DFT results

Mo self-diffusion along the Σ5 (210)[001] symmetric tilt grain boundary in bcc Mo was studied in RPBE (remark: the same calculation in r2SCAN missed its lab check; may depend on the cell's width), where its E$_{m}$ of the Mo vacancy along [001] equals 0.24 eV, its E$_{m}$ of the Mo vacancy along [1$\bar{2}$0] equals 1.54 eV, its E$_{m}$ of the Mo self-interstitial along [001] equals 0.32 eV and its E$_{m}$ of the Mo self-interstitial along [1$\bar{2}$0] equals 1.16 eV.